Computed values

When the band of the symmetric C-H stretch of CH3 bonded to C (mixed with the antisymmetric C-H stretch of CH3 bonded to O; 2 modes per cell) at the reacting site after the step N-H* + Hf(MeCp)2Me(OMe) → N-Hf(MeCp)2(OMe)* + CH4 on (0001) face of beta-Si3N4 carrying 6.0 NH2 sites and 6.0 NH sites per nm² (1.5 nm² cell) is calculated with DFT-PBEsol (remark: not checked against measurements; the product may have lower forms; rough, from few k-points), the IR intensity per cell summed over both in-plane directions is 42 km/mol.
When the band of the bend of OH bonded to Si (the higher in wavenumber of 2 such; one mode per cell) at the reacting site after the step O-H* + SiPh(OMe)3 → O-SiPh(OMe)2* + MeOH on α-cristobalite SiO2(101) surface with 4.9 single silanol groups per nm² (1.6 nm² cell) is calculated with rev-vdW-DF2 (remark: not checked against measurements; the product may have lower forms), the IR band intensity per simulation cell (electric field along the surface normal) is 8.4 km/mol.